Simulation summary

Task: estimate the DFT-r2SCAN result for Re<sub>3</sub>Co (R-3m).
Answer: mean atomic volume 14 Å³ per atom

Q: What does HSE06, as a correction to r²SCAN+rVV10 give for the (0001) facet of Cs<sub>3</sub>K(TeO<sub>3</sub>)<sub>2</sub> (P-3m1) (remark: about 0.5 eV more on a face of like energy)?
A: The HSE06 ionization potential is 4.62 eV and the HSE06 electron affinity is -0.03 eV.

Q: What does DFT-r2SCAN give for Rb<sub>3</sub>Y<sub>18</sub>Sn<sub>4</sub>Se<sub>17</sub> (Cm)?
A: The bulk modulus B<sub>0</sub> is 58 GPa.

Task: estimate the DFT-r2SCAN result for BiNb5O15 (P-1).
Answer: G 63 GPa and E 159 GPa

Q: What does HSE06+D3 give for CsW<sub>6</sub>O<sub>16</sub>F<sub>5</sub> (P1)?
A: The theoretical minimum direct band gap is 4.09 eV, the bandgap calculated with spin–orbit coupling (SOC) is 3.97 eV, the density ρ is 6.31 g cm⁻³ and the E<sub>compound</sub> − E<sub>competing</sub> phases is 69 meV atom⁻¹.

Task: estimate the G₀W₀@r²SCAN (with r²SCAN's spin-orbit coupling added) result for zinc-blende CdS (F-43m).
Answer: theoretical direct bandgap E<sub>g</sub>,dir (G0W0 with SOC) 2.31 eV and theoretical G₀W₀+SOC gap difference E<sub>g</sub>(direct) − E<sub>g</sub>(fundamental) 0.00 eV

Q: What does DFT-HSE06 give for monazite-type terbium phosphate (remark: 4f levels left out)?
A: The theoretical bandgap is 7.8 eV.

Task: estimate the HSE06+TS (on r²SCAN+rVV10's structures, with its gain from restacking) result for Li5Ta24Se49 (P3m1) (scheme: MBD-FI, parts: layers) (remark: unreliable with an alkali metal).
Answer: HSE06+TS exfoliation energy 20.9 meV/Å^2

Q: What does DFT-r2SCAN give for Cu<sub>11</sub>MnAs<sub>4</sub>S<sub>13</sub> (I-4)?
A: The density ρ is 4.61 g cm⁻³, the E<sub>compound</sub> − E<sub>competing</sub> phases is 20 meV atom⁻¹, the cohesive energy per atom is 3.65 eV atom⁻¹ and the DOS at E<sub>F</sub> is 0.41 per eV per atom.

Q: What does DFT-HSE06 give for MgZnNiO3 (P3m1)?
A: The ΔH<sub>f</sub> is -1.9 eV atom⁻¹.

Task: estimate the G₀W₀@r²SCAN, with the vacuum from r²SCAN result for the (11-20) facet of GaAl<sub>3</sub>O<sub>6</sub> (R3) (remark: a learned potential puts a cut that couldn't be used 0.50 J/m² lower).
Answer: G0W0 ionization potential of the most stable surface 10.39 eV and one-shot GW electron affinity at the most stable facet 2.27 eV

Q: What does DFT-r2SCAN give for the (100) facet of TlBa<sub>6</sub>Sr<sub>6</sub>(O<sub>2</sub>)<sub>13</sub> (P-1)?
A: The surface energy γ is 0.7 J/m².

Task: estimate the DFT-HSE06 result for SrHf<sub>2</sub>O<sub>5</sub> (Amm2).
Answer: theoretical bandgap 5.3 eV

Q: What does r²SCAN+rVV10 give for the (010) facet of BiIn<sub>2</sub>O<sub>2</sub>F<sub>5</sub> (Pnma)?
A: The surface energy γ is 0.7 J/m².

Q: What does RPBE give for the (001) facet of CoNi<sub>3</sub>Ge<sub>4</sub> (Pm)?
A: The ΔE_H (RPBE) is -0.07 eV, the ΔE_S (RPBE) is -0.79 eV and the ΔE_H* − ΔE_S* (RPBE) is 0.71 eV.

Q: What does rev-vdW-DF2 give for Ti<sub>3</sub>HCl<sub>5</sub> (Cm)?
A: The net spin moment is 0.0 μB/atom.

Q: What does r²SCAN+rVV10 give for Ag<sub>2</sub>CdGeSe<sub>4</sub> (Pmn2<sub>1</sub>)?
A: The density ρ is 5.75 g cm⁻³, the E<sub>compound</sub> − E<sub>competing</sub> phases is 10 meV atom⁻¹ and the cohesive energy per atom is 3.16 eV atom⁻¹.

Q: What does r²SCAN+rVV10 give for the (021) surface of Bi8PdO8Br12 (C2/m)?
A: The surface energy γ is 0.4 J/m².

Q: What does DFT-r2SCAN give for the (11-23) facet of Ba<sub>9</sub>Pd<sub>6</sub>O<sub>2</sub> (R3)?
A: The surface energy γ is 0.5 J/m².

Task: estimate the DFT-PBEsol result for YPt<sub>3</sub>Be<sub>2</sub> (P6/mmm).
Answer: density ρ 13.08 g cm⁻³, E<sub>compound</sub> − E<sub>competing</sub> phases -50 meV atom⁻¹ and DOS at E<sub>F</sub> 0.24 per eV per atom

Q: What does DFT-r2SCAN give for Sn<sub>2</sub>Ta<sub>2</sub>O<sub>7</sub> (P2/c)?
A: The ΔH<sub>f</sub> is -2.5 eV atom⁻¹.

Task: estimate the DFT-r2SCAN result for CsV<sub>4</sub>C<sub>4</sub> (Cmmm).
Answer: density ρ 4.70 g cm⁻³, E<sub>compound</sub> − E<sub>competing</sub> phases 277 meV atom⁻¹, cohesive energy per atom 5.80 eV atom⁻¹ and DOS at E<sub>F</sub> 0.48 per eV per atom

Q: What does DFT-r2SCAN give for the (311) surface of Cr3Be3C (Fd-3m)?
A: The surface energy γ is 2.8 J/m².

Task: estimate the r²SCAN+rVV10 result for LaMg<sub>3</sub>Sb<sub>3</sub> (R-3).
Answer: density ρ 4.44 g cm⁻³, E<sub>compound</sub> − E<sub>competing</sub> phases -1 meV atom⁻¹ and cohesive energy per atom 3.37 eV atom⁻¹

Task: estimate the DFT-r2SCAN result for Os<sub>5</sub>ZnAl<sub>7</sub> (I4mm).
Answer: spin polarization of the current (negative for minority spin) 0.00 %, minimum plasma frequency over all directions 1.10 eV, max. eigenvalue of the ω<sub>p</sub> tensor 4.96 eV, bulk resistivity times mean free path, ρ<sub>0λ</sub> 17.7 10⁻¹⁶ Ω m², ρ<sub>0λ</sub> along the optimal transport axis 12.2 10⁻¹⁶ Ω m² and ρλ figure of merit along the least favorable axis 160.3 10⁻¹⁶ Ω m²

Task: estimate the r²SCAN+rVV10 result for ZrTaO<sub>3</sub>F<sub>3</sub> (Pnma).
Answer: net spin moment 0.0 μB/atom

Task: estimate the DFT-r2SCAN result for Ti3Au2C2 (P63mc).
Answer: density ρ 9.92 g cm⁻³, E<sub>compound</sub> − E<sub>competing</sub> phases 20 meV atom⁻¹, cohesive energy per atom 5.92 eV atom⁻¹ and DOS at E<sub>F</sub> 0.42 per eV per atom

Q: What does DFT-PBEsol give for MgNiIrIn (F-43m)?
A: The mean atomic volume is 15 Å³ per atom.

Q: What does the study of a defect (r²SCAN, against HSE06's band edges, with one trapped carrier's self-interaction removed) give for a H<sub>i</sub> center in Li<sub>3</sub>Bi (lithium bismuthide) (Pm-3m)?
A: The defect formation energy E<sub>f</sub> (E<sub>F</sub> at midgap, most favorable chemical potentials) is 1.42 eV.

Q: What does DFT-r2SCAN give for Sc<sub>8</sub>Ti<sub>13</sub>C<sub>19</sub> (P-3)?
A: The bulk modulus B<sub>0</sub> is 164 GPa.

Task: estimate the DFT-r2SCAN result for Li<sub>2</sub>MgNb<sub>4</sub>O<sub>8</sub> (P2/m).
Answer: bulk modulus B<sub>0</sub> 171 GPa

Task: estimate the DFT-r2SCAN result for TiV<sub>2</sub>Tc<sub>3</sub> (P4/mmm).
Answer: density ρ 8.79 g cm⁻³, E<sub>compound</sub> − E<sub>competing</sub> phases -1 meV atom⁻¹, cohesive energy per atom 5.96 eV atom⁻¹ and DOS at E<sub>F</sub> 0.65 per eV per atom